DFT results

Fe-57 Mossbauer data on FeSi4As4 (space group P1) was studied in r2SCAN, where its chemical isomer shift of Fe relative to metallic α-iron equals 0.20 mm/s, its Fe quadrupole splitting equals 0.44 mm/s, its EFG V_zz (Fe) equals 2.61 ×10²¹ V/m² and its η_Q(Fe) equals 0.39.
Within r2SCAN, the 57Fe Mössbauer spectrum of MoFeSn (space group F-43m) is found to have a chemical isomer shift of Fe relative to metallic α-iron of -0.11 mm/s and a Fe quadrupole splitting of 0.00 mm/s.
Fe-57 Mossbauer data on L21 Fe2TaAl was studied in r2SCAN, where its chemical isomer shift of Fe relative to metallic α-iron equals 0.01 mm/s and its Fe quadrupole splitting equals 0.00 mm/s.
Within r²SCAN+rVV10, the 57Fe Mössbauer spectrum of KLiFeCl4 (space group P21) is found to have a chemical isomer shift of Fe relative to metallic α-iron of 1.03 mm/s, a Fe quadrupole splitting of 2.84 mm/s, an EFG V_zz (Fe) of 16.8 ×10²¹ V/m², a η_Q(Fe) of 0.30 and a local spin moment inside the Fe sphere of 3.49 μB.
Fe-57 Mossbauer data on Fe3Al13 (space group R3c) was studied in r2SCAN, where its chemical isomer shift of Fe relative to metallic α-iron equals 0.15 mm/s, its Fe quadrupole splitting equals 0.51 mm/s, its EFG V_zz (Fe) equals 3.07 ×10²¹ V/m² and its η_Q(Fe) equals 0.07.
Fe-57 Mossbauer data on LaFeAl9 (space group P6_3/mmc) was studied in r2SCAN, where its chemical isomer shift of Fe relative to metallic α-iron equals 0.05 mm/s, its Fe quadrupole splitting equals -0.32 mm/s, its EFG V_zz (Fe) equals -1.92 ×10²¹ V/m² and its η_Q(Fe) equals 0.00.
Fe-57 Mossbauer data on TiFeRuSi (space group F-43m) was studied in r2SCAN, where its chemical isomer shift of Fe relative to metallic α-iron equals 0.29 mm/s and its Fe quadrupole splitting equals 0.00 mm/s.
Fe-57 Mossbauer data on iron trigallide (FeGa3) (space group P4_2/mnm) was studied in r2SCAN, where its chemical isomer shift of Fe relative to metallic α-iron equals 0.24 mm/s, its Fe quadrupole splitting equals 0.25 mm/s, its EFG V_zz (Fe) equals 1.47 ×10²¹ V/m² and its η_Q(Fe) equals 0.11.
Fe-57 Mossbauer data on C8H5FeNO2S (space group P-1) was studied in r²SCAN+rVV10, where its chemical isomer shift of Fe relative to metallic α-iron equals -0.01 mm/s, its Fe quadrupole splitting equals 1.49 mm/s, its EFG V_zz (Fe) equals 8.72 ×10²¹ V/m² and its η_Q(Fe) equals 0.39.
Fe-57 Mossbauer data on PbFePuO5 (space group C2/c) was studied in r2SCAN, where its chemical isomer shift of Fe relative to metallic α-iron equals 0.30 mm/s, its Fe quadrupole splitting equals 0.43 mm/s, its EFG V_zz (Fe) equals 2.53 ×10²¹ V/m², its η_Q(Fe) equals 0.26 and its local spin moment inside the Fe sphere equals 3.63 μB.
Fe-57 Mossbauer data on C12H9Cl5FeN3P3 (space group P2_1/m) was studied in r²SCAN+rVV10, where its chemical isomer shift of Fe relative to metallic α-iron equals 0.40 mm/s, its Fe quadrupole splitting equals 1.80 mm/s, its EFG V_zz (Fe) equals 10.6 ×10²¹ V/m² and its η_Q(Fe) equals 0.31.
Within r2SCAN, Fe-57 Mossbauer data on W2Fe (space group I4/mcm) is found to have a chemical isomer shift of Fe relative to metallic α-iron of -0.55 mm/s, a Fe quadrupole splitting of 0.11 mm/s, an EFG V_zz (Fe) of 0.65 ×10²¹ V/m² and a η_Q(Fe) of 0.00.
Fe-57 Mossbauer data on FeRuSi2 (space group Pmma) was studied in r2SCAN, where its chemical isomer shift of Fe relative to metallic α-iron equals 0.28 mm/s, its Fe quadrupole splitting equals 0.32 mm/s, its EFG V_zz (Fe) equals 1.86 ×10²¹ V/m² and its η_Q(Fe) equals 0.38.
Within r²SCAN+rVV10, the 57Fe Mössbauer spectrum of C16H20FeN14S2 (space group P-1) is found to have a chemical isomer shift of Fe relative to metallic α-iron of 0.40 mm/s, a Fe quadrupole splitting of -0.32 mm/s, an EFG V_zz (Fe) of -1.90 ×10²¹ V/m² and a η_Q(Fe) of 0.27.
Within r²SCAN+rVV10, Fe-57 Mossbauer data on C10H8Cl2Fe (space group C2/c) is found to have a chemical isomer shift of Fe relative to metallic α-iron of 0.40 mm/s, a Fe quadrupole splitting of 1.99 mm/s, an EFG V_zz (Fe) of 12.0 ×10²¹ V/m² and a η_Q(Fe) of 0.03.
Fe-57 Mossbauer data on Y2FeGa (space group P4/mmm) was studied in r2SCAN, where its chemical isomer shift of Fe relative to metallic α-iron equals 0.00 mm/s, its Fe quadrupole splitting equals -1.24 mm/s, its EFG V_zz (Fe) equals -7.47 ×10²¹ V/m², its η_Q(Fe) equals 0.00 and its local spin moment inside the Fe sphere equals 2.73 μB.